* Ba4RhO6 (I4/mmm), La substituting for Ba (6-fold site), 1 in 12: PBEsol density of states within about 0.4 eV of the Fermi level 0.303 states/eV per atom
* Zr3TaSe7Te (Cm): r²SCAN density of states within about 0.4 eV of the Fermi level 0.315 states/eV per atom
* ZrCuGaGe (P4/nmm), neutral H interstitial, 32-atom cell: HSE12 density of states within about 0.4 eV of the Fermi level 0.337 states/eV per atom
* MgYAgCu (F-43m): BLYP density of states within about 0.4 eV of the Fermi level 0.666 states/eV per atom
* Sc3NiGa2Al3 (P31m), Cu substituting for Ga, 1 in 6: PBEsol density of states within about 0.4 eV of the Fermi level 0.397 states/eV per atom
* RhCo5Ni4 (P1): r²SCAN density of states within about 0.4 eV of the Fermi level 0.972 states/eV per atom, spin polarisation near the Fermi level -70.08 %, largest spin moment on one atom 2.009 μB
* gamma-Nb4N3 (I4/mmm), C incorporated on the N sublattice (site 2 of 2), 1 in 15: HSE06 density of states within about 0.4 eV of the Fermi level 0.330 states/eV per atom
* TiNi3Si8 (R-3m), Ge substituting for Si (site 1 of 4), 12.5% Ge: HSE06 density of states within about 0.4 eV of the Fermi level 0.315 states/eV per atom
* Pd2Ge (I4/mmm), Zn incorporated on the Ge sublattice, 1 in 8: r2SCAN+SOC density of states within about 0.4 eV of the Fermi level 0.410 states/eV per atom
* La6CuSe5 (C2/m): SG4 density of states within about 0.4 eV of the Fermi level 0.659 states/eV per atom
* La2Pt3AgGe4 (C222), Sb incorporated on the Ge sublattice (site 3 of 3), 1 in 12: SOGGA density of states within about 0.4 eV of the Fermi level 0.439 states/eV per atom
* MgPd4In3 (I4/mmm), neutral Mg vacancy, 32-atom cell: optB88-vdW density of states within about 0.4 eV of the Fermi level 0.371 states/eV per atom
* Ir2HgO6 (P-31m), neutral vacant Ir site, 27-atom cell: BLYP density of states within about 0.4 eV of the Fermi level 0.656 states/eV per atom, net spin moment of the cell 0.000 μB, largest spin moment on one atom 0.002 μB
* TaMo2ReSe8 (Pmm2), In incorporated on the Mo sublattice (site 2 of 2), 1 in 4: v2-sregTM density of states within about 0.4 eV of the Fermi level 0.489 states/eV per atom, spin polarisation near the Fermi level -6.49 %, net spin moment of the cell 0.991 μB, largest spin moment on one atom 0.489 μB
* Ti2AlC MAX phase: AM05 density of states within about 0.4 eV of the Fermi level 0.391 states/eV per atom
* Sc2MnNi2 (C2/m), Pt incorporated on the Ni sublattice, 1 in 12: r²SCAN density of states within about 0.4 eV of the Fermi level 0.708 states/eV per atom, net spin moment of the cell 0.041 μB, largest spin moment on one atom 3.844 μB
* MgNi3B (Pm-3m), neutral antisite Ni on the Mg sublattice, 35-atom cell: AM05 (remark: doubtful: the average over energy may be far from the value at the Fermi level itself, and can even change the other way) density of states within about 0.4 eV of the Fermi level 0.658 states/eV per atom
* hcp Mg (P63/mmc), Pb substituting for Mg, 1 in 36: LDA density of states within about 0.4 eV of the Fermi level 0.337 states/eV per atom
* BaAuP (P-3m1), neutral vacant Ba site, 54-atom cell: HSE06 density of states within about 0.4 eV of the Fermi level 0.115 states/eV per atom
* TaMnRh6 (P4/mmm), Hf incorporated on the Ta sublattice, 1 in 4: PBEsol density of states within about 0.4 eV of the Fermi level 0.959 states/eV per atom, spin polarisation near the Fermi level 23.80 %, net spin moment of the cell 10.64 μB, largest spin moment on one atom 3.138 μB
* Fe6GaAl (P4/mmm), Pb incorporated on the Al sublattice, 1 in 4: r2SCAN+rVV10 density of states within about 0.4 eV of the Fermi level 0.450 states/eV per atom, spin polarisation near the Fermi level -34.25 %, net spin moment of the cell 58.24 μB, largest spin moment on one atom 2.609 μB
* VCrIr6 (P-6m2), neutral vacant Ir site (site 1 of 2), 24-atom cell: r²SCAN density of states within about 0.4 eV of the Fermi level 0.663 states/eV per atom
* Sr3Ag2 (R-3), neutral antisite Ag on the Sr sublattice (4-fold site), 30-atom cell: HSE06 density of states within about 0.4 eV of the Fermi level 0.584 states/eV per atom
* Ba2Au4Sn3Sb (C222), Cs incorporated on the Ba sublattice, 1 in 6: SG4 density of states within about 0.4 eV of the Fermi level 0.473 states/eV per atom